DFT results

When HCOO on Rh(111) in the presence of preadsorbed Cp (1.3 × 10¹⁴ cm⁻²) (periodic surface cell of 1.57 square nanometres) is calculated with rev-vdW-DF2 (remark: this method missed its lab check on clean surfaces), the ΔE$_{f}$ (vs. H$_{2}$O(g), CH$_{4}$(g), H$_{2}$(g)) is 1.01 eV. When In on Sn's site next to Sb on Sn's site in rutile SnO2 (space group P42/mnm) (charge +1, spin 1/2, about Cs symmetry, nucleus: Sn with 6 O at 1.99 to 2.15 Å, 2.15 Å from the atom with the most spin) is calculated with PBEsol on HSE06 geometries (remark: the isotropic part lacks core polarization), the ¹¹⁹Sn isotropic hyperfine parameter is 126 MHz and the A$_{dip}$(¹¹⁹Sn) (A∥ = A$_{iso}$ + 2A_dip) is 2.57 MHz. When O$_\text{i}$ diffusion in hexagonal vanadium disilicide (space group P6$_{2}$22) (highest saddle point for diffusion in the (001) plane, O coordinated by 1 Si and 2 V) is calculated with r2SCAN, the Bader charge on O is -1.53 e and the O Bader volume is 9.0 Å^3. When [Y(C$_{2}$H$_{5}$O$_{7}$P$_{2}$)(H$_{2}$O)$_{6}$] (solvent: water) (square antiprismatic, singlet, ligand bound by 2 phosphoryl O, protonated at alcohol O and phosphoryl O; ligand, in any protonation state: 1-hydroxyethane-1,1-diphosphonate) is calculated with ωB97M-V/SMD//B3LYP-D4 with no outer waters, the lowest Y–O_P Wiberg bond index is 0.42, the highest Wiberg bond order from Y to the ligand's phosphoryl O is 0.49, the lowest Y–O(H2O) WBI is 0.28 and the largest Wiberg index between yttrium and any aqua ligand is 0.32. When C2H5-precovered (4.7 nm⁻²), Al-terminated RuAl(100) with adsorbed RuF5 (cell cross-section 1.07 nm^2) is calculated with rev-vdW-DF2 (remark: this method missed its lab check on clean surfaces; the layer rearranges into a higher form than its reference, and a lower one may exist; it may split as it lands), the adsorption energy, with more negative values meaning stronger binding is -7.80 eV and the change in E$_{ads}$ with respect to the pristine surface (positive = less strongly bound) is 1.13 eV. We ran HSE06 on B on Ga's site next to Mn on Ga's site in wurtzite GaN (space group P63mc) (in its lowest form at each charge) (remark: not checked against measurements) and found that its defect level E(0/-1) − E$_{v}$, hydrostatic strain with ΔV/V₀ = -1.5% is 1.755 eV, its defect level E(0/-1) − E$_{v}$, hydrostatic strain with ΔV/V₀ = +1.5% is 1.635 eV, its ε(0/-1) − E$_{VBM}$ at -2% biaxial (001) strain is 1.766 eV, its ε(0/-1) − E$_{VBM}$ at +2% biaxial (001) strain is 1.543 eV, its Fermi level above E$_{V}$ at which the stable charge state changes between 0 and -1, for the lowest-energy defect orientation at -1% strain under uniaxial stress along [100] is 1.681 eV and its Fermi level above E$_{V}$ at which the stable charge state changes between 0 and -1, for the lowest-energy defect orientation at +1% strain under uniaxial stress along [100] is 1.670 eV. When near-interfacial oxygen vacancy in the SiO$_{2}$/Si(110) system (0.1 Å into the Si from interface 1, total charge 0, reaction: Si-Si + H2 → Si-H + H-Si) is calculated with HSE06 (remark: one path at one site in one model; not checked against measurements), the formation energy of the initial state from the neutral site and gas-phase H$_{2}$ is 0.12 eV, the energy of the transition state with respect to the neutral site plus free H$_{2}$ is 2.33 eV and the final-state energy relative to the isolated neutral site and gas-phase H$_{2}$ is -0.15 eV. When Rh in place of one Ir atom 0.6 Å below the Si-terminated IrSi(011) surface (axes b < a < c) is calculated with RPBE on rescaled rev-vdW-DF2 geometries (remark: the same calculation in rev-vdW-DF2 missed its lab check on pure metals), the substitutional energy of Rh at the Ir site (μ_Rh and μ_Ir from the pure solids) is -0.32 eV and the segregation energy E$_{seg}$ with respect to the same type of site at a depth of 3.5 Å (negative if this site is favoured) is 0.01 eV. When Mg on C's site next to O on C's site in C (space group Fd-3m) (charge +2, spin 1, about C3v symmetry, nucleus: O with 3 C at 1.58 Å and 1 Mg at 1.77 Å, part of the defect, 3.03 Å from the atom with the most spin) is calculated with r2SCAN on HSE06 geometries (remark: in a test radical the isotropic part was over 25% off the all-electron value), the ¹⁷O isotropic hyperfine coupling constant is 9.77 MHz and the electron–nuclear dipolar coupling constant T for ¹⁷O (A∥ = A$_{iso}$ + 2T) is 0.17 MHz. When polar orthorhombic (Pca21) ZrO2 with Zn on 3.12% of the cation sites and compensating vacancies on 1.56% of the O sites ((111) film at 0% biaxial strain, one quasi-random Zr31ZnO63 cell, uniform polarization reversal through the tetragonal structure) is calculated with LDA (remark: the same calculation in r2SCAN+rVV10 missed its lab check; real films switch at far lower fields), the theoretical intrinsic coercivity from the steepest slope of the polarization-reversal path, forward is 8.2 MV/cm and the E$_{c}$,int from the path's maximum slope, backward direction is 7.4 MV/cm. When the recoil ejection of Cu from the surface of initially bare Cu(111), then modified (added O: 9.1 per nm²) (kick along the outward normal to the Cu atom, which has 6 Cu-Cu and 2 Cu-O bonds to the surface and lies 0.75 Å below the highest atom, 0.66 nm² cell at 0 K) is calculated with r2SCAN molecular dynamics (remark: this method missed its lab check on differences between elements' cohesive energies; may be off, as the trajectory didn't conserve energy well), the energy threshold for recoil-induced ejection (E$_{thr}$) is 7.61 eV and the ratio of the threshold recoil energy T$_{th}$ to the fixed-atom removal energy E$_{rem}$ is 1.36. We ran PBEsol on the band of the rock of CH3 bonded to C (mixed with the C-C stretch of CH3 bonded to C; rock of CH2 bonded to C and N; the 2nd highest in wavenumber of 7 such; 6 modes per cell) at the reacting site after the step O-H* + Hf(NEt2)4 → O-Hf(NEt2)3* + HNEt2 on OH-terminated α-cristobalite SiO$_{2}$(101) with 4.9 single Si-OH groups per nm² (slab model with a cell area of 1.6 nm²) (remark: not checked against measurements; the product may have lower forms) and found that its per-cell infrared absorption intensity for light polarized normal to the surface is 56 km/mol.